- free-standing (110) slab of tetragonal (P42/nmc) ZrO2 with 6 cation layers, indexed on a 3.6 × 3.6 × 5.2 Å cell, with 2 × (O replaced by NH) on each face per 26 Å² cell: PBEsol on r2SCAN+rVV10 geometries (remark: not checked against measurements; the bare film is only metastable; it may have no barrier to the lower form; only metastable) energy change from the bare film (per O replaced by NH, taking up NH3 and giving off H2O, negative if favorable) 0.800 eV